Nb4C2SiGe in P-6m2, N substituting for C, 1 in 8; HSE06 hybrid DFT; DOS near E_F (about ±0.4 eV) 0.300 states/eV per atom
Ba4Si2SeS7 in P1; HSE06 hybrid DFT; formation energy per atom -1.77 eV atom⁻¹
Mg2Ga2S5 in P-3m1, sheet, 2 layers; r²SCAN+rVV10; EA 3.87 eV
Sb2STe2, neutral sulfur vacancy defect (v_S) (3-fold site) in a sheet, 40-atom supercell; DFT-LDA (remark: doubtful: the cells may differ in a second way, such as a distortion that only some of them made, so their differences needn't come from the stated change); IP 5.39 eV
TaMn2Ge in Fm-3m, (110) surface, 10.4 Å film; DFT-LDA (remark: doubtful); vacuum work function 4.88 eV
CuPd6AuSn4 in P-3m1, (10-10) surface, 7.8 Å slab; rev-vdW-DF2; calculated bandgap 0.00 eV
MgAg2TiS4 in I-4; PET-OMAD-S (machine-learned potential); lowest ω_opt(Γ) (< 0 if imaginary) 43.67 1/cm
Fe6Co4PdNi in P4mm; HISS (remark: doubtful: it relaxed to a cell whose proportions differ from the given one's by over 8%); DOS near E_F (about ±0.4 eV) 0.143 states/eV per atom; spin polarization near E_F 54.46 %; highest spin moment of any atom 3.595 μ_B